{"formula": "disordered RuO2 layer on Ru(0001), with 3.8 OH per nm² (a model of ruthenium's native oxide)", "case": "reaction Ru(tmm)(CO)3 → Ru(tmm)(CO)2* + CO (Ru(tmm)(CO)3 = tricarbonyl(trimethylenemethane)ruthenium) at a full inhibitor layer of aniline (bound by aniline + OH* → C6H6N* + H2O; 3.8 per nm²), 1.57 nm² cell, gas at 10 Pa", "xc": "transition-state theory on r²SCAN+rVV10", "remark": "not checked against measurements; from a constrained structure, not a true saddle; one patch of a glass that a learned potential made; with estimated vibrations", "log10(ν / s⁻¹) of the reaction out of the adsorbed state at 250 °C": 12.4, "log10(k/s⁻¹) from the adsorbed state at 250 °C": -22.2}
{"formula": "clean Ru(0001) surface", "case": "reaction [C2H3O2]* + Ru(cymene)(chd) → [C2H3O2]Ru(cymene)* + chd (Ru(cymene)(chd) = (1,3-cyclohexadiene)(p-cymene)ruthenium) at a full inhibitor layer of acetic acid (bound by AcOH → C2H3O2* + ½ H2; 7.6 per nm²), less one molecule per cell,, at a gas pressure of 10 Pa, in a 1.57 nm² simulation cell", "xc": "transition-state theory on r²SCAN+rVV10", "remark": "not checked against measurements; a spectator ligand has slipped on or left its metal; an unconfirmed saddle; with estimated vibrations", "log10(ν / s⁻¹) of the reaction out of the adsorbed state at 250 °C": 12.3, "log10(k/s⁻¹) from the adsorbed state at 250 °C": -11.5}
{"formula": "methylated amorphous SiO2 (a model of SiOCH), with 2.8 Si-CH3 and 1.4 OH per nm²", "case": "reaction [C4H7O2]* + Ru(tmm)(CO)3 → [C4H7O2]Ru(tmm)(CO)2* + CO (Ru(tmm)(CO)3 = tricarbonyl(trimethylenemethane)ruthenium) at a full inhibitor layer of butanoic acid (bound by nPrCOOH + OH* → C4H7O2* + H2O; 0.7 per nm²), 1.45 nm² cell, gas at 10 Pa", "xc": "transition-state theory on r²SCAN+rVV10", "remark": "not checked against measurements; an unconfirmed saddle; one patch of a glass that a learned potential made; the slab may have a lower form; with estimated vibrations", "log10(ν / s⁻¹) of the reaction out of the adsorbed state at 250 °C": 13.1, "log10(k/s⁻¹) from the adsorbed state at 250 °C": -5.8}
{"formula": "AlN(0001) with 3/4 ML NH2 and 1/4 ML NH3 on the top-layer Al atoms", "case": "reaction N-H* + HfCpCl3 → N-HfCl3* + CpH (HfCpCl3 = trichloro(cyclopentadienyl)hafnium), at a gas pressure of 10 Pa, in a 1.00 nm² simulation cell", "xc": "transition-state theory on r²SCAN+rVV10", "remark": "this method missed its lab check on sticking probabilities; the polar slab has an unscreened field; the saddle may be that of another motion; with estimated vibrations", "log10(ν / s⁻¹) of the reaction out of the adsorbed state at 250 °C": 10.5, "log10(k/s⁻¹) from the adsorbed state at 250 °C": -4.5}
{"formula": "amorphous Al2O3 with 7.2 OH/nm²", "case": "reaction PhCOOH → C7H5O2* + H* (by O-H scission; PhCOOH = benzoic acid), at a gas pressure of 10 Pa, in a 1.11 nm² simulation cell", "xc": "transition-state theory on r²SCAN+rVV10", "remark": "this method missed its lab check on sticking probabilities; includes a surface proton's move; one patch of a glass that a learned potential made; other bonds change too; the slab has a lower form", "log10(ν / s⁻¹) of the reaction out of the adsorbed state at 250 °C": 13.6, "log10(k/s⁻¹) from the adsorbed state at 250 °C": 11.0}
{"formula": "clean TiN(100)", "case": "reaction Hf(NMe2)4 → Hf(NMe2)3* + NMe2* (Hf(NMe2)4 = tetrakis(dimethylamido)hafnium), at a gas pressure of 10 Pa, in a 1.16 nm² simulation cell", "xc": "transition-state theory on r²SCAN+rVV10", "remark": "this method missed its lab check on sticking probabilities; crowded by its periodic images; with estimated vibrations", "log10(ν / s⁻¹) of the reaction out of the adsorbed state at 250 °C": 12.3, "log10(k/s⁻¹) from the adsorbed state at 250 °C": 0.9}
{"formula": "a-Si3N4 surface bearing 4.3 NH2 groups and 4.3 NH groups per nm²", "case": "reaction PhSH → SPh* + H* (by S-H scission, opening one of the surface's Si-N bonds; PhSH = benzenethiol), at a gas pressure of 10 Pa, in a 1.16 nm² simulation cell", "xc": "transition-state theory on r²SCAN+rVV10", "remark": "this method missed its lab check on sticking probabilities; a lower path may exist; its edge-sharing tetrahedra may be unusually reactive; one patch of a glass that a learned potential made; the slab has a lower form; with estimated vibrations", "log10(ν / s⁻¹) of the reaction out of the adsorbed state at 250 °C": 12.1, "log10(k/s⁻¹) from the adsorbed state at 250 °C": 4.3}
{"formula": "clean Mo(110) surface", "case": "reaction FC6H4NH2 → C6H5FN* + H* (by C-H scission), at a gas pressure of 10 Pa, in a 1.12 nm² simulation cell", "xc": "transition-state theory on r²SCAN+rVV10", "remark": "this method missed its lab check on sticking probabilities; with estimated vibrations", "log10(ν / s⁻¹) of the reaction out of the adsorbed state at 250 °C": 13.4, "log10(k/s⁻¹) from the adsorbed state at 250 °C": 5.7}